compound  system  theory  remark  surface energy γ (mean of both faces, relative to the crystal and free HF and H2O at 0 K) [J/m2]  E_rel w.r.t. bulk monoclinic P21/c, HF(g) and H2O(g) at 0 K [meV per cation]  bulk energy difference ΔE, parent phase minus monoclinic (P21/c) phase [meV per cation]  reaction energy ΔEr of the pristine film with HF, releasing H2O, per O replaced by 2 F (negative if favourable) [eV]  unsigned vacuum potential jump ΔV_vac between opposite faces [eV]
unsupported (100) nanosheet comprising 6 cationic layers of orthorhombic Pca21-HfO2  bulk P along [001], 1 surface oxygen per face per 25 Å² cell replaced, each by 2 fluorine atoms  PBEsol on r2SCAN+rVV10 geometries  not checked against measurements  0.07  78.3  60.0  -2.465  0.00